Simulation summary

## RaBa₂Lu₂UO₉ (space group P3̄m1)
r2SCAN results
volumetric mass density: 8.43 g/cm³
cohesive energy per atom: 6.50 eV/atom